DFT results

Compound; Space group; Method; Result
monoclinic ordered CaHf₀.₅Ti₀.₅As₂; P2/m, #10; r2SCAN; "Ca-3d N(E_F) per eV per Ca atom 0.093; Hf-5d N(E_F) per eV per Hf atom 0.18; Ti-3d N(E_F) per eV per Ti atom 0.43; As-4s N(E_F) per eV per As atom 0.001; As-4p N(E_F) per eV per As atom 0.11"
orthorhombic La₆IrGa₂; Amm2, #38; r2SCAN; "La-5d N(E_F) per eV per La atom 0.74; La-4f N(E_F) per eV per La atom 0.084; Ir-5d N(E_F) per eV per Ir atom 0.27; Ga-4s N(E_F) per eV per Ga atom 0.012; Ga-4p N(E_F) per eV per Ga atom 0.40"
Y2CoC; Immm; r²SCAN+rVV10; "Y-4d N(E_F) per eV per Y atom 0.56; Co-3d N(E_F) per eV per Co atom 0.66; C-2p N(E_F) per eV per C atom 0.26"
tetragonal Sr₂IrBiN; P4/mmm, #123; r²SCAN+rVV10; "Sr-4d N(E_F) per eV per Sr atom 0.15; Ir-5d N(E_F) per eV per Ir atom 0.61; Bi-6s N(E_F) per eV per Bi atom 0.027; Bi-6p N(E_F) per eV per Bi atom 0.83; N-2p N(E_F) per eV per N atom 0.26"
hexagonal HfTiAl; P6₃/mmc, #194; r2SCAN; "Hf-5d N(E_F) per eV per Hf atom 0.89; Ti-3d N(E_F) per eV per Ti atom 1.33; Al-3p N(E_F) per eV per Al atom 0.19"
monoclinic Y₃Au₇Ga₄; C2/m, #12; r2SCAN; "Y-4d N(E_F) per eV per Y atom 0.71; Au-5d N(E_F) per eV per Au atom 0.10; Ga-4s N(E_F) per eV per Ga atom 0.045; Ga-4p N(E_F) per eV per Ga atom 0.50"
rhombohedral Y₈P₃NSe₃; R3̄m, #166; r2SCAN; "Y-4d N(E_F) per eV per Y atom 0.79; P-3p N(E_F) per eV per P atom 0.088; N-2p N(E_F) per eV per N atom 0.040; Se-4p N(E_F) per eV per Se atom 0.081"
Cs2AmNb2O7; Cmcm; r2SCAN; "Am-6d N(E_F) per eV per Am atom 0.038; Am-5f N(E_F) per eV per Am atom 2.30; Nb-4d N(E_F) per eV per Nb atom 0.26; O-2p N(E_F) per eV per O atom 0.024"
cubic Ru₂HfGa; Fm3̄m, #225; r2SCAN; "Ru-4d N(E_F) per eV per Ru atom 1.19; Hf-5d N(E_F) per eV per Hf atom 0.43; Ga-4s N(E_F) per eV per Ga atom 0.13; Ga-4p N(E_F) per eV per Ga atom 0.39"
monoclinic Tl₃BiSn₂Te₆; C2/m, #12; r²SCAN+rVV10; "Tl-6s N(E_F) per eV per Tl atom 0.14; Tl-6p N(E_F) per eV per Tl atom 0.17; Bi-6s N(E_F) per eV per Bi atom 0.017; Bi-6p N(E_F) per eV per Bi atom 0.10; Sn-5s N(E_F) per eV per Sn atom 0.53; Sn-5p N(E_F) per eV per Sn atom 0.074"
tetragonal NbRu₂Zn; P4/mmm, #123; r2SCAN; "Nb-4d N(E_F) per eV per Nb atom 0.24; Ru-4d N(E_F) per eV per Ru atom 0.78; Zn-3d N(E_F) per eV per Zn atom 0.036"
tetragonal Pd₂PtGa; P4/mmm, #123; r2SCAN; "Pd-4d N(E_F) per eV per Pd atom 0.98; Pt-5d N(E_F) per eV per Pt atom 0.95; Ga-4s N(E_F) per eV per Ga atom 0.22; Ga-4p N(E_F) per eV per Ga atom 0.14"
Y3Ir2In3; P-62m; r2SCAN; "Y-4d N(E_F) per eV per Y atom 0.45; Ir-5d N(E_F) per eV per Ir atom 0.45; In-5s N(E_F) per eV per In atom 0.035; In-5p N(E_F) per eV per In atom 0.55"
cubic ScMgPt₂; Fm3̄m, #225; r2SCAN; "Sc-3d N(E_F) per eV per Sc atom 0.63; Pt-5d N(E_F) per eV per Pt atom 0.24"
MgPd6Sb; P4/mmm; r2SCAN; "Pd-4d N(E_F) per eV per Pd atom 0.53; Sb-5s N(E_F) per eV per Sb atom 0.022; Sb-5p N(E_F) per eV per Sb atom 0.27"
tetragonal YHfAg₄; P4/mmm, #123; r2SCAN; "Y-4d N(E_F) per eV per Y atom 0.39; Hf-5d N(E_F) per eV per Hf atom 0.78; Ag-4d N(E_F) per eV per Ag atom 0.029"
K6ZnF12; R-3; r2SCAN; "Zn-3d N(E_F) per eV per Zn atom 2.65; F-2p N(E_F) per eV per F atom 0.66"
triclinic Ti₃Ta₂Mo; P1̄, #2; r2SCAN; "Ti-3d N(E_F) per eV per Ti atom 1.25; Ta-5d N(E_F) per eV per Ta atom 1.09; Mo-4d N(E_F) per eV per Mo atom 0.55"
cubic ScZrMo₄; F4̄3m, #216; r2SCAN; "Sc-3d N(E_F) per eV per Sc atom 0.59; Zr-4d N(E_F) per eV per Zr atom 0.88; Mo-4d N(E_F) per eV per Mo atom 0.57"
rhombohedral tantalum diselenide; R3̄m, #166; r²SCAN+rVV10; "Ta-5d N(E_F) per eV per Ta atom 1.18; Se-4p N(E_F) per eV per Se atom 0.20"
trigonal Zr₄CSb₂As; P3̄m1, #164; r2SCAN; "Zr-4d N(E_F) per eV per Zr atom 0.75; C-2p N(E_F) per eV per C atom 0.098; Sb-5s N(E_F) per eV per Sb atom 0.015; Sb-5p N(E_F) per eV per Sb atom 0.26; As-4s N(E_F) per eV per As atom 0.004; As-4p N(E_F) per eV per As atom 0.10"
tetragonal ScZr₂As₂; P4/mbm, #127; r2SCAN; "Sc-3d N(E_F) per eV per Sc atom 0.70; Zr-4d N(E_F) per eV per Zr atom 0.59; As-4s N(E_F) per eV per As atom 0.007; As-4p N(E_F) per eV per As atom 0.036"
rhombohedral ScHf₂Ru₄Al; R3̄m, #166; r2SCAN; "Sc-3d N(E_F) per eV per Sc atom 0.26; Hf-5d N(E_F) per eV per Hf atom 0.41; Ru-4d N(E_F) per eV per Ru atom 0.40; Al-3p N(E_F) per eV per Al atom 0.27"
tetragonal SrAl₄; I4/mmm, #139; r2SCAN; "Sr-4d N(E_F) per eV per Sr atom 0.20; Al-3p N(E_F) per eV per Al atom 0.18"